Calculated properties

Na2VPN4 in I-4 by r2SCAN meta-GGA -> volume per atom 12.4 Å3/atom
Si: the Si(001) surface with 2 Ge, 1 Si and 2 H added, structure 1361ee by PBEsol -> energy relative to the initial configuration -0.39 eV
Na2FeO4 in Cmcm by r2SCAN+U -> volume per atom 13.4 Å3/atom
H2N-Si-CH2-Si(O)(O)-F dimer configuration (ε = +1.5%) by DFT (PBE) -> sum of the strain and steric energies 0.50 eV per dimer, IE 4.52 eV
Dy6Ni16Si7 in Fm-3m by r2SCAN meta-GGA -> ΔEf -0.69 eV per atom
MgIn2Se4 (magnesium indium selenide) in R3m by HSE06+D3 -> ΔEf -0.79 eV per atom
GaAlP2 in R3m by HSE06+D3 -> ΔEf -0.59 eV per atom
K2CuIrCl6 in R-3 by rev-vdW-DF2 -> volume per atom 22.4 Å3/atom
BaCaMg2Si2 in P4/nmm by DFT (PBE) -> magnetization M 0.00 μ_B/atom
AcNiGe(001) slab in P4/nmm, non-spin-polarized by r2SCAN meta-GGA -> workfunction 2.28 eV
CaYPt2(110) slab in Fm-3m by r2SCAN meta-GGA -> surface energy σ 1.00 J m-2
BaPt2(10-11) slab in P6/mmm by r2SCAN+rVV10 -> workfunction 3.76 eV
LaAu in Cmcm by r2SCAN meta-GGA -> crystal density 10.06 g/cc, E_compound − E_competing phases -78 meV atom⁻¹, cohesive energy 4.58 eV per atom, electronic density of states at the Fermi level N(EF) 0.63 per eV per atom
cubic cesium silver bismuth chloride by a fit to the RPA's screening (on r2SCAN's bands) -> screening parameter μ 1.19 Å⁻¹
RaYbSbH in P4/nmm by r2SCAN+rVV10 -> ΔEf -0.98 eV per atom
Ba2Pd2Sn in C2/c, (100) surface by r2SCAN meta-GGA -> surface energy σ 0.50 J m-2